Simulation summary

crystal, space group, case, method, remark, result
hexagonal NbRuGe, P-6m2, -, vdW-DF-cx, -, density of states within about 0.2 eV of the Fermi level 0.504 states/eV per atom; mean Fermi velocity 5.660 10⁵ m/s
CoSn2 (cobalt distannide), -, "(100)-oriented slab, about 13 Å thick", HSE12s, -, density of states within about 0.2 eV of the Fermi level 0.453 states/eV per atom
trigonal Ru3Ir2Ni, P3m1, -, r2SCAN+rVV10, -, density of states within about 0.2 eV of the Fermi level 1.013 states/eV per atom
monoclinic Ti2Cr2C3, C2/m, -, LDA, -, density of states within about 0.2 eV of the Fermi level 0.666 states/eV per atom
orthorhombic Ir2Si (100) surface, Pnma, 7.9 Å film, r²SCAN, -, density of states within about 0.2 eV of the Fermi level 0.677 states/eV per atom
tetragonal Cu8Sb (100) surface, I4/mmm, 7.8 Å film, r2SCAN+SOC, -, density of states within about 0.2 eV of the Fermi level 0.192 states/eV per atom
rhombohedral ScRh4Ga3, R-3m, -, optB88-vdW, -, density of states within about 0.2 eV of the Fermi level 0.307 states/eV per atom
tetragonal IrB (iridium monoboride), P4/nmm, "(100) surface plane, 4.3 Å film", r²SCAN, doubtful, density of states within about 0.2 eV of the Fermi level 0.497 states/eV per atom